Simulation summary

baddeleyite-type hafnia, W at an interstitial site, charge +4, atom: O with 1 W at 2.17 Å, 3 Hf at 2.19 to 2.25 Å and 3 O at 2.41 to 2.63 Å, 2.2 Å from the defect by HSE06 ΔSCF on r2SCAN geometries (remark: such values missed their lab check; the ground state's spin is unsure) -> core-level O 1s binding-energy shift (relative to the same site in the perfect crystal) 1.25 eV, core-level O 1s binding-energy shift (relative to the mean over O's sites in the perfect crystal) 1.51 eV
bare Ge(100) in the p(2×2) buckled-dimer reconstruction, N atom (in C2H6N; bonded to 2 C, and to Ge of the surface) of the adsorbed product of the step ZrCp(NMe2)3 → Zr(C5H5)(NMe2)2* + NMe2*, surface coverage 0.78 nm⁻² by r2SCAN on r2SCAN+rVV10 geometries (remark: the product may have lower forms) -> Bader charge of N (ground state) -1.25 e, Bader charge of N (with the core hole, counting its charge) -1.19 e, adsorbate's gain of Bader electrons with the core hole (which overstates the charge transfer) 0.30
HZO in Pc, no. 7, complex of a vacancy on the O sublattice and Sr at the Hf position, polar orthorhombic phase, Hf and Zr in alternate (001) planes, charge -1, spin 1/2, on the O site with 2 Hf and 1 Zr at a mean 2.11 Å, about C1 symmetry, nucleus: O with 2 Hf at 2.09 to 2.33 Å and 2 Zr at 2.16 to 2.24 Å, 2.24 Å from the atom with the most spin by r2SCAN on HSE06 geometries (remark: the sign means little, as η is near 1) -> quadrupole coupling eQVzz/h of ¹⁷O -1.06 MHz
a-In–Ga–Zn–O with cation ratio In:Ga:Zn = 1:3:2, O atom (bonded to 1 In and 2 Ga; 3.55 Å from the defect) at interstitial H (charge +1; as a hydroxyl; nearest metals Zn at 2.2 Å, Zn at 2.4 Å, In at 2.6 Å, Zn at 2.6 Å and Ga at 2.9 Å) by LAK on r2SCAN geometries (remark: such values missed their lab check; a learned potential made the glass) -> quadrupole coupling C_Q of ¹⁷O 4.54 MHz
(101)-oriented alpha-cristobalite SiO2 with a silanol number of 4.9 OH/nm2 (all single silanols), reaction O-SiHCl2* + H2O → O-SiCl2(OH)* + H2 (co-reactant's ligand exchange; following O-H* + SiHCl3 → O-SiHCl2* + HCl; the grafted Si is bonded to one O of the surface), cell area 1.63 nm² by transition-state theory on rev-vdW-DF2//r2SCAN+rVV10 (remark: r2SCAN+rVV10 missed its lab check on barriers) -> log10 of the rate constant of crossing the barrier in s⁻¹ (from the adsorbed state, 300 °C) 1.0, log10 of the rate constant of crossing the barrier in s⁻¹ (from the adsorbed state, 400 °C) 2.4
a single Pd adatom at an A step (with a square microfacet) of Ru(0001) by RPBE (remark: the same calculation in r2SCAN+rVV10 missed its lab check on metal adatoms) -> adsorption energy at the step's foot, from the free atom (negative if bound) -3.788 eV
Co(CO)4 adsorbed on (100)-oriented, Co/Si-terminated CoSi after prior adsorption of 2.6 N(CH3)2 per nm², supercell area of 1.17 nm² by rev-vdW-DF2 (remark: this method missed its lab check on clean surfaces; an adsorbed state may be short-lived; it may split as it lands) -> adsorption energy (negative if bound) -2.75 eV
a-In–Ga–Zn–O with cation ratio In:Ga:Zn = 2:1:2, O atom (bonded to 2 Ga and 1 Zn; to 2 Ga and 2 Zn without the defect; 3.29 Å from the defect) at an O vacancy (charge 0; the missing O was bonded to 1 In and 3 Zn; nearest metals Zn at 1.5 Å, In at 1.9 Å, Zn at 2.3 Å, Zn at 2.5 Å and Zn at 3.7 Å) by r²SCAN (remark: such values missed their lab check; a learned potential made the glass) -> quadrupole coupling C_Q of ¹⁷O 4.40 MHz, field-gradient asymmetry η 0.83
H interstitial in amorphous In-Zn-O (In:Zn = 1:2), mean value over samples by r2SCAN + transition-state theory (remark: a learned potential made the glass; the activation energy is too high, to judge by measurements) -> log10 of the defect's diffusivity in cm²/s (at 100 °C, Fermi level at the conduction band minimum, with trapping at charge -1) -16.8, log10 of the defect's diffusivity in cm²/s (at 200 °C, Fermi level at the conduction band minimum, with trapping at charge -1) -13.5, log10 of the defect's diffusivity in cm²/s (at 300 °C, Fermi level at the conduction band minimum, with trapping at charge -1) -11.4, log10 of the defect's diffusivity in cm²/s (at 400 °C, Fermi level at the conduction band minimum, with trapping at charge -1) -9.9
transition state of the gas-phase ligand exchange Ru(C2H5)Cp(CO)2 + SiH(CH3)3 → RuHCp(CO)2 + Si(CH2CH3)(CH3)3, on the S = 0 spin surface by ωB97X-D3(BJ) -> Ru-C distance (breaking bond) 2.22 Å, Ru-C Mayer bond order (breaking bond) 0.44, Si-H distance (breaking bond) 2.49 Å, Si-H Mayer bond order (breaking bond) 0.07, Ru-H distance (forming bond) 1.54 Å, Ru-H Mayer bond order (forming bond) 0.86
Cl on Co sites at the coincidence-matched bcc Ta(110)/B20 CoSi(001) interface, solute coverage 1 atom per 1.15 nm², 6:15 coincidence cell, 1° rotation, Ta strained 2.7% and -3.2% by r²SCAN (remark: not checked against measurements; an idealized interface, with no sites tried inside the Ta; r2SCAN probably overstates its magnetism; the host has moments that may be an artifact; the interface was relaxed in a higher electronic state; the solute relaxes over 1 Å off that site) -> segregation energy from a substitutional site in bulk CoSi (negative if bound) (most stable site) -4.24 eV
monoclinic zirconium dioxide, Sr at the Zr position, charge -1, spin 1/2, about C1 symmetry, nucleus: O with 2 Zr at 2.04 to 2.11 Å, 1 O at 2.09 Å and 1 Sr at 2.38 Å, with the most spin by r2SCAN on HSE06 geometries (remark: this charge is never the stable one; in a test radical the isotropic part was over 25% off the all-electron value) -> isotropic ¹⁷O hyperfine coupling a -82.3 MHz, axial ¹⁷O hyperfine coupling b (A∥ = a + 2b) -86.0 MHz
reactant complex of the gas-phase oxidative addition Ir(Me-amd)(CO)2 + CH3CH2I → Ir(Me-amd)(C2H5)I(CO)2, singlet; Me-amd: N,N'-dimethylacetamidinate by ωB97X-D3(BJ) -> entropy at 298 K and 1 bar relative to the separated reactants -163.6 J/(mol K), total Hirshfeld charge on the first reactant's atoms 0.00 e
amorphous In-Ga-O with In:Ga = 1:5, O atom (bonded to 1 In and 2 Ga; to 3 Ga without the defect; 2.91 Å from the defect) at an O vacancy holding one H (charge -1; as H on metal; the missing O was bonded to 1 In and 2 Ga; nearest metals In at 1.9 Å, Ga at 2.0 Å, Ga at 2.8 Å, Ga at 3.5 Å and Ga at 3.6 Å) by LAK on r2SCAN geometries (remark: such values missed their lab check; a learned potential made the glass; it may ionize in a larger cell; metals trap two of the electrons, and in HSE06 such forms are almost never as stable as charge +1) -> quadrupole coupling C_Q of ¹⁷O 4.77 MHz
Al(CH3)2Cl* → Al(CH3)2* + Cl* on O-precovered, Al-terminated RuAl(100) (16.7 O/nm²), supercell area of 1.07 nm² by r2SCAN+rVV10//rev-vdW-DF2 (remark: the same calculation in rev-vdW-DF2 missed its lab check on clean surfaces' barriers; the surface itself rearranges; the layer rearranges into a lower form than its reference; it may split as it lands; the layer has a lower arrangement that the search missed; counts from the reactant's rearranged layer) -> activation barrier from the adsorbed reactant 0.27 eV
amorphous Ga-Zn-O with Ga:Zn = 5:1, O atom (bonded to 3 Ga; 2.90 Å from the defect) at interstitial H (charge +1; as a hydroxyl; nearest metals Ga at 2.4 Å, Ga at 2.5 Å, Ga at 2.7 Å, Ga at 3.1 Å and Ga at 3.4 Å) by LAK on r2SCAN geometries (remark: such values missed their lab check; a learned potential made the glass; includes a lasting rearrangement of the glass) -> quadrupole coupling C_Q of ¹⁷O 4.98 MHz